Simulation summary

[RPBE//rev-vdW-DF2] dissociation of adsorbed SiCl₂N(CH₃)₂ into SiClN(CH₃)₂* and Cl* on Si-terminated t-WSi₂(112) (tetragonal) (remark: not checked against measurements): reaction energy with each species adsorbed separately = -0.29 eV